{"compound": "HfIrGe", "space_group": "P63mc", "system": "neutral Ir vacancy, 36-atom cell", "method": "BEEF-vdW", "density of states within about 0.4 eV of the Fermi level [states/eV per atom]": 0.558}